a short-circuited TiN(111)/Hf₀.₅Zr₀.₅O₂(001)/TiN(111) capacitor with a polar Pca2_1 film and Ti-terminated electrodes (8 cation planes across the film, ordered alloy, misfit taken up by straining the rock-salt TiN, abrupt single-domain approximation, P measured from cubic fluorite, 1/2 N inserted per terminal cation at the top interface, downward polarization) was studied in RPBE on r2SCAN+rVV10 geometries (remark: not checked against measurements; the film became distorted at an interface; the reference film became distorted at an interface), where its change in electron barrier height at the top interface relative to the stoichiometric interface equals 0.27 eV.

Within PBEsol on r2SCAN+rVV10 geometries, a ferroelectric Pca2_1 Hf₀.₅Zr₀.₅O₂(001) film sandwiched between W(110) electrodes under short-circuit conditions (8 cation planes thick, ordered alloy, bcc W strained to fit the film, abrupt single-domain model, polarization counted from cubic fluorite, with Ta in place of all the outermost cations and 1/2 O added for each outermost cation at its top interface, polarized toward the top interface) (remark: not checked against measurements) is found to have a change in electron barrier height at the top interface relative to the stoichiometric interface of -0.62 eV.

Within TASK on r2SCAN+rVV10 geometries, a parallel-plate capacitor of wurtzite-type Al₀.₆₇Sc₀.₃₃N(0001) with both Al(111) plates grounded (8 cation planes thick, ordered alloy with zigzag chains of the rarer cation, fcc Al strained to fit the film, abrupt single-domain model, with 1 N removed and 1 O added for each outermost cation at its top interface, polarized toward the top interface) (remark: not checked against measurements; an electrode reconstructed; carriers spilled into the film in r2SCAN+rVV10, so barriers and fields reflect a pinned band edge, not the interface; an electrode reconstructed in the reference capacitor) is found to have a change in electron barrier height at the top interface relative to the stoichiometric interface of -1.89 eV.

a short-circuited Pt(001)/PbTiO₃(001)/Pt(001) capacitor with a tetragonal P4mm film (17 cation planes thick, ending in TiO2, fcc Pt strained to fit the film, abrupt single-domain model, with Zr in place of all the outermost cations at its top interface, polarized away from the top interface) was studied in r2SCAN+rVV10 (remark: not checked against measurements), where its change in electron barrier height at the top interface relative to the stoichiometric interface equals -0.31 eV.

Within LDA on r2SCAN+rVV10 geometries, a ferroelectric Pca2_1 Hf₀.₅Zr₀.₅O₂(111) film sandwiched between Ru(0001) electrodes under short-circuit conditions (6 cation planes thick, ordered alloy, hcp Ru strained to fit the film, abrupt single-domain model, polarization counted from cubic fluorite, with Ta in place of all the outermost cations and 1/2 O added for each outermost cation at its top interface, polarized away from the top interface) (remark: not checked against measurements) is found to have a change in electron barrier height at the top interface relative to the stoichiometric interface of -0.51 eV.

a ferroelectric Pca2_1 Hf₀.₅Zr₀.₅O₂(001) film sandwiched between Mo(110) electrodes under short-circuit conditions (t = 8 cation layers, cation-ordered, Mo (bcc) strained to lattice-match the film, abrupt monodomain model, P = 0 for cubic fluorite, upper interface with La on every outermost cation site and 1/2 V_O per site, P up (toward the upper interface)) was studied in RPBE on r2SCAN+rVV10 geometries (remark: not checked against measurements), where its change in electron barrier height at the top interface relative to the stoichiometric interface equals 0.10 eV.

Within RPBE on r2SCAN+rVV10 geometries, a parallel-plate capacitor of wurtzite-type Al₀.₆₇Sc₀.₃₃N(0001) with both Pt(111) plates grounded (8 cation planes thick, ordered alloy with zigzag chains of the rarer cation, fcc Pt strained to fit the film, abrupt single-domain model, with Al in place of all the outermost cations at its top interface, polarized toward the top interface) (remark: not checked against measurements) is found to have a change in electron barrier height at the top interface relative to the stoichiometric interface of -0.29 eV.

a hexagonal wurtzite Al₀.₆₇Sc₀.₃₃N(0001) slab between the Ti-terminated (111) surfaces of two TiN electrodes shorted together (8 cation planes thick, ordered alloy with zigzag chains of the rarer cation, rock-salt TiN strained to fit the film, abrupt single-domain model, with 1 N added for each outermost cation at its top interface, polarized toward the top interface) was studied in r2SCAN+rVV10 (remark: not checked against measurements; the electrode is strained by up to 5.6%), where its change in electron barrier height at the top interface relative to the stoichiometric interface equals 0.26 eV.

Within PBEsol on r2SCAN+rVV10 geometries, a Pca2_1 Hf₀.₅Zr₀.₅O₂(001) ferroelectric capacitor with Si-terminated CoSi₂(001) electrodes under short-circuit boundary conditions (8 cation planes thick, ordered alloy, fluorite-type CoSi2 strained to fit the film, abrupt single-domain model, polarization counted from cubic fluorite, with 1 O removed for each outermost cation at its top interface, polarized toward the top interface) (remark: not checked against measurements; the electrode is strained by up to 5.1%) is found to have a change in electron barrier height at the top interface relative to the stoichiometric interface of -0.86 eV.

a shorted capacitor of tetragonal (P4mm) BaTiO3 (001) between RuO2-ended SrRuO3(001) electrodes (17 cation planes thick, ending in BaO, cubic perovskite SrRuO3 strained to fit the film, abrupt single-domain model, with Sr in place of all the outermost cations at its top interface, polarized away from the top interface) was studied in RPBE on r2SCAN+rVV10 geometries (remark: not checked against measurements; sensitive to spin; a band edge may be pinned at the Fermi level; sensitive to spin in the reference capacitor), where its change in electron barrier height at the top interface relative to the stoichiometric interface equals 0.06 eV.